First-principles data

DFT-r2SCAN gives Nb3P [I-4] a total magnetic moment per atom of 0.00 μ_B/atom.

DFT-r2SCAN gives MgFePt6 [Fm-3m] a total magnetic moment per atom of 0.00 μ_B/atom.

DFT-r2SCAN gives BaTi2O5 [Pnma] a total magnetic moment per atom of 0.00 μ_B/atom.

r²SCAN+rVV10 gives Sr3AlAs3 [Cmce] a total magnetic moment per atom of 0.00 μ_B/atom.

DFT-r2SCAN predicts that CaY2BeO5 [Pnma] has a total magnetic moment per atom of 0.00 μ_B/atom.

DFT-HSE06 predicts that SrLa2O4 [Fd-3m] has a total magnetic moment per atom of 0.00 μ_B/atom.

DFT-r2SCAN gives SrPdIn3 [I4mm] a total magnetic moment per atom of 0.00 μ_B/atom.

DFT-r2SCAN gives Ca3AuN [Pm-3m] a total magnetic moment per atom of 0.00 μ_B/atom.

r²SCAN+rVV10 predicts that RbBiS2 [R-3m] has a total magnetic moment per atom of 0.00 μ_B/atom.

r²SCAN+rVV10 predicts that Ag3NbS4 [P-43m] has a total magnetic moment per atom of 0.00 μ_B/atom.

DFT-r2SCAN gives LaTi2Ir2 [I4/mmm] a total magnetic moment per atom of 0.00 μ_B/atom.

r²SCAN+rVV10 predicts that RaSbO2I [Cmcm] has a total magnetic moment per atom of 0.00 μ_B/atom.